First-principles data

formula & symmetry & case & method & z_max − z_min of the non-H nuclei in the slab [Å] & minimum interatomic distance excluding H atoms [Å] \\
\hline
SnSiGe₂ & Pmc2₁ & (010) surface plane, H-passivated thin film, t = 14.2 Å & r²SCAN & 11.74 & 2.393 \\
SiGe & Pmma & (001) surface plane, H-passivated thin film, t = 16.6 Å & HSE06 & 15.13 & 2.374 \\
Si & P21/m & (010) surface, 11.5 Å film, hydrogen-capped & HSE06 & 9.765 & 2.284 \\
GeSi₂ & Pmna & (001) surface plane, H-passivated thin film, t = 11.0 Å & HSE06 & 9.640 & 2.338 \\
GeSi₅ & R32 & (0001) surface plane, H-passivated thin film, t = 12.7 Å & HSE06 & 10.34 & 2.340 \\
SnGe₃ & R3m & (112̄0) surface plane, H-passivated thin film, t = 8.3 Å & r²SCAN & 6.436 & 2.444 \\
SiSn & Fmmm & (001) surface plane, H-passivated thin film, t = 5.5 Å & r²SCAN & 3.671 & 2.428 \\
Ge₂Si₃ & C2/c & (001) surface plane, H-passivated thin film, t = 6.2 Å & HSE06 & 5.626 & 2.333 \\
SnGeSi & Imma & (010) surface plane, H-passivated thin film, t = 6.3 Å & r²SCAN & 4.134 & 2.436 \\
SnGe & Pmma & (001) surface plane, H-passivated thin film, t = 12.3 Å & r²SCAN & 10.51 & 2.544 \\
SnGe4C & I-4m2 & (100) surface, 3.8 Å film, hydrogen-capped & r²SCAN & 2.900 & 1.969 \\
ST12 germanium & - & (100) surface plane, H-passivated thin film, t = 14.8 Å & r²SCAN & 13.91 & 2.446 \\
SnGe4Si & Cm & (010) surface, 4.1 Å film, hydrogen-capped & HSE06 & 2.358 & 2.384 \\
SnGe2 & Imma & (001) surface, 12.0 Å film, hydrogen-capped & r²SCAN & 10.84 & 2.453 \\
Sn2GeSi & P-3m1 & (10-10) surface, 7.3 Å film, hydrogen-capped & r²SCAN & 5.202 & 2.398 \\
GeSi₃ & Pmmn & (001) surface plane, H-passivated thin film, t = 5.5 Å & HSE06 & 4.080 & 2.343 \\